We ran r2SCAN+rVV10 on the etch step CF3I(g) → CF3 (near the surface, with no covalent bond to it) + I (on 2 Ni) (CF3I breaking its C-I bond) on NiO(100) at zero adsorbate coverage (1.38 nm² supercell) (remark: a structure isn't fully relaxed; no Hubbard U) and found that its q$_{TS}$(Ni) of the reacting atom (Bader) is 1.18 e, its q$_{TS}$(O) of the reacting atom (Bader) is -1.24 e, its q$_{TS}$(C) of the reacting atom (Bader) is 1.94 e and its q$_{TS}$(I) of the reacting atom (Bader) is -0.48 e.